DFT-PBEsol predicts that PdIn in Pm3̄m has a room-temperature resistivity of 12.4 μΩ cm. DFT (r2SCAN) predicts that TaRuNiAl in P4mm has a bulk modulus of 207 GPa. DFT-PBEsol gives LiBPbO₄ in I4̄ a directionally averaged hole effective mass (harmonic mean) of 2.565 m_e, an isotropic shear modulus μ (Hill approximation) of 33.52 GPa, an isotropic Young's modulus in the Voigt–Reuss–Hill (VRH) scheme of 87.84 GPa, an elastic constant C11 of 134.2 GPa and an elastic constant C12 of 50.03 GPa. When AlSb (F-43m) is measured, the band gap is 1.6 eV (sphalerite, 298 K). PBEsol+D3 gives AlSb a theoretical band gap Eg of 1.18 eV. BLYP predicts that B2 CoAl in Pm3̄m (uniaxial strain ∥ [110]: +1.5%) has a N(E) within ~0.2 eV of EF of 0.473 states/eV per atom, a directionally averaged bare plasma frequency of 3.933 eV, a mean ρ0 × λ over crystal directions of 17.22 10⁻¹⁶ Ω m², an E_strain of 2.089 meV/atom and a longitudinal stress in uniaxial tension (+) or compression (−) of 3.689 GPa. Experimentally, unstrained GaSb (sphalerite, F-43m) has a band gap of 0.72 eV (at Γ). PBE0 gives GaSb (uniaxial strain ∥ [001]: -1%) a theoretical direct band gap of 1.616 eV. DFT-PBEsol predicts that InAlPAs in P3m1 has a unit-cell edge length a of 4.076 angstrom, a lattice constant c of 6.692 angstrom, a density ρ of 4.272 g/cm³, a mean NN distance of 2.434 angstrom, a shortest Al nearest-neighbour distance of 2.367 angstrom and a first-shell Al bond distance (max.) of 2.481 angstrom. PET-OMAD-S (machine-learned potential) predicts that matlockite-type BaFCl in P4/nmm (remark: without LO-TO splitting) has a highest optical phonon frequency at Γ of 276 cm-1. DFT (r2SCAN) gives rock-salt LaS (under an applied pressure of 1.5 GPa) an EPC constant λ of 0.405 and an average distance an electron travels between collisions at room temperature of 6.959 nm. DFT (r2SCAN) gives ScAuSn in P6₃/mmc (at the lattice parameters of LiAuSn) a N(E) within ~0.2 eV of EF of 0.766 states/eV per atom. DFT-PBEsol predicts that K7LiS4 in P-43m has a density ρ of 1.825 g/cm³, a mean NN distance of 3.067 angstrom, a unit-cell edge length a of 7.192 angstrom, an average bond length from Li to its 4 closest atoms of 2.967 angstrom and an average bond length from K to its 4 closest atoms of 3.138 angstrom. When InP (F-43m) at ambient pressure is measured, the Debye temperature is 425 K. When InP (zincblende, F-43m) at ambient pressure is measured, the longitudinal speed of sound is 5.13 km/s (300 K) and the transverse speed of sound is 3.1 km/s (300 K). PET-OMAD-S (machine-learned potential) predicts that zinc-blende InP in F-43m (at 6 GPa) has a longitudinal sound velocity vl (polycrystalline) of 5.033 km s⁻¹, a vt (polycrystal) of 2.377 km s⁻¹ and a ΘD (elastic) of 277.9 K.